Calculated properties

compound & symmetry & case & theory & result \\
\hline
beta-Ga2O3 & C2/m & Fe on Ga's site & DFT-HSE06 & total magnetic moment in charge state 0 5 μ_B; total magnetic moment in charge state -1 4 μ_B \\
alpha-GaN & - & H at an interstitial site (H_i) & DFT-HSE06 & total magnetic moment in charge state +1 0 μ_B; total magnetic moment in charge state -1 0 μ_B \\